DFT results

| Formula | Space group | Case | Theory | Near-Fermi-level density of states (DOS, window half-width ≈ 0.2 eV) [states/eV per atom] |
|---|---|---|---|---|
| Ag2Al | Pmmn, No. 59 | -1.5% biaxial strain parallel to (001) | MS2 | 0.311 |
| ordered TaW0.8Mo0.2 | P4/mmm, No. 123 | -3% uniaxial deformation along [110] | r2SCAN+SOC | 0.653 |
| Ti2MoGe2Si4 | C222 | +1.5% biaxial strain in the (100) plane | r2SCAN-L | 0.326 |
| ZrIr7 | Fm-3m, No. 225 | +2% [110] uniaxial strain, lateral dimensions fixed | rMS-RPBEl | 0.757 |